DFT results

| Crystal | System | Theory | Remark | Result |
|---|---|---|---|---|
| thermal ALD of Ru on Ru(0001) from Ru(chd)(CO)3, then O2, then H2 | doses: 10 Pa for 2 s then 100 Pa for 10 s then 100 Pa for 10 s, with 5 s purges, chd: 1,3-cyclohexadiene | a mean-field microkinetic model on rev-vdW-DF2 (worse than guessing on published processes) | this model missed its lab check; the model has no sink for the precursor's carbon, so any that stays limits growth; by-products leave only because the model's crowding weakens their binding; unlimited, CVD-like growth from an endless supply of gas, with solid C favoured | net growth per cycle (GPC) of Ru at 200 °C 960 atoms/nm²; net growth per cycle (GPC) of Ru at 300 °C 74000 atoms/nm²; net growth per cycle (GPC) of Ru at 400 °C 120000 atoms/nm² |
| thermal ALD of RuSi with RuF5 as the first precursor and SiH4 then H2 as co-reactants on the Ru/Si-terminated (110) face of CsCl-structured RuSi | doses: 10 Pa for 2 s then 100 Pa for 10 s then 100 Pa for 10 s, with 5 s purges | a mean-field microkinetic model on rev-vdW-DF2 (worse than guessing on published processes) | this model missed its lab check; some by-products' volatility is assumed; saturation is unsure, as dense layers rebuild the surface; by-products leave only because the model's crowding weakens their binding; self-limited growth, off the film's composition; the amount may depend on the film's assumed reach | net growth per cycle (GPC) of Ru at 200 °C 12 atoms/nm²; net growth per cycle (GPC) of Si at 200 °C 18 atoms/nm²; net growth per cycle (GPC) of Ru at 300 °C 10 atoms/nm²; net growth per cycle (GPC) of Si at 300 °C 15 atoms/nm²; net growth per cycle (GPC) of Ru at 400 °C 20 atoms/nm²; net growth per cycle (GPC) of Si at 400 °C 30 atoms/nm² |